Computed values

* orthorhombic CuK2Sb (Cmcm): r2SCAN+rVV10 Bader volume averaged over K sites 24.0 Å³, Bader volume averaged over Cu sites 28.0 Å³, Bader volume averaged over Sb sites 50.5 Å³
* monoclinic La2NiO6Pd (P21/c): r2SCAN+U Bader volume averaged over La sites 17.4 Å³, Bader volume averaged over Ni sites 8.2 Å³, Bader volume averaged over Pd sites 10.6 Å³, Bader volume averaged over O sites 11.6 Å³
* tetragonal CaCuGa6 (P4/mmm): r²SCAN Bader volume averaged over Ca sites 14.7 Å³, Bader volume averaged over Cu sites 14.9 Å³, Bader volume averaged over Ga sites 19.4 Å³
* orthorhombic Mn5N4O (Immm): r²SCAN Bader volume averaged over Mn sites 8.1 Å³, Bader volume averaged over O sites 10.8 Å³, Bader volume averaged over N sites 10.9 Å³
* YBiMoO6 (P-31c): r²SCAN Bader volume averaged over Y sites 12.6 Å³, Bader volume averaged over Bi sites 18.2 Å³, Bader volume averaged over Mo sites 8.5 Å³, Bader volume averaged over O sites 14.4 Å³
* rhombohedral InMg6Pt (R-3m): r²SCAN Bader volume averaged over Mg sites 7.8 Å³, Bader volume averaged over Pt sites 56.9 Å³, Bader volume averaged over In sites 51.5 Å³
* monoclinic BaIr4S8 (C2/m): r²SCAN Bader volume averaged over Ba sites 25.5 Å³, Bader volume averaged over Ir sites 15.8 Å³, Bader volume averaged over S sites 19.0 Å³
* tetragonal BC4KN4 (I41/a): r²SCAN Bader volume averaged over K sites 21.6 Å³, Bader volume averaged over B sites 1.9 Å³, Bader volume averaged over C sites 11.5 Å³, Bader volume averaged over N sites 22.7 Å³
* hexagonal Au4YZn6 (P-6m2): r²SCAN Bader volume averaged over Y sites 16.8 Å³, Bader volume averaged over Au sites 23.6 Å³, Bader volume averaged over Zn sites 13.5 Å³
* orthorhombic Al4DyNi (Cmcm): r²SCAN Bader volume averaged over Dy sites 17.0 Å³, Bader volume averaged over Ni sites 27.6 Å³, Bader volume averaged over Al sites 14.3 Å³
* orthorhombic MnTiV (Amm2): r²SCAN Bader volume averaged over Ti sites 11.5 Å³, Bader volume averaged over V sites 14.7 Å³, Bader volume averaged over Mn sites 16.4 Å³
* YZn4Ga3 (P4/mmm): r²SCAN Bader volume averaged over Y sites 16.9 Å³, Bader volume averaged over Zn sites 16.4 Å³, Bader volume averaged over Ga sites 19.4 Å³